r²SCAN run on InAl3P4 (P-43m), Zn on Al's site, an ordered alloy finished: distance from the Zn atom to its nearest neighbour, P (charge +1) = 2.38 Å, displacement of the Zn atom from the lattice site (charge +1) = 0.04 Å